DFT results

PBEsol on HSE06 geometries run on aluminium nitride, complex formed by a hafnium-on-aluminum substitution and a scandium-on-aluminum substitution (Hf(Al)–Sc(Al)), charge -1, spin 1, about Cs symmetry, nucleus: Al with 4 N at 1.80 to 1.91 Å, 3.2 Å from the atom with the most spin, mean of 2 alike finished: quadrupole coupling constant CQ(²⁷Al) = -4.20 MHz, Voronoi spin population of the atom = 0.016 electrons
HSE run on alpha-Al2O3 [R-3c], Mg on Al's site next to interstitial Cu, charge +1, spin 1/2, about C1 symmetry, nucleus: Al with 6 O at 1.82 to 1.98 Å and 1 Cu at 2.26 Å, 2.26 Å from the atom with the most spin finished: quadrupole coupling constant CQ(²⁷Al) = -1.84 MHz, EFG asymmetry parameter η = 0.08, Voronoi spin population of the atom = -0.003 electrons, integrated s spin density inside the atomic PAW sphere = -0.001 electrons, integrated p spin density inside the atomic PAW sphere = -0.001 electrons, integrated d spin density inside the atomic PAW sphere = -0.001 electrons